DFT results

r2SCAN gives a vacancy–boron defect pair (Vac_Ga–B_Ga) in α-gallium(III) nitride (charge 0, C1 symmetry, local vibrational mode: the 3rd highest of 6, in a phonon gap) (remark: its lab check passed, but had no case like this; the ground state's spin is unsure) an isotope shift of the harmonic wavenumber (¹⁰B in place of ¹¹B at the defect's B) of 3.2 cm-1.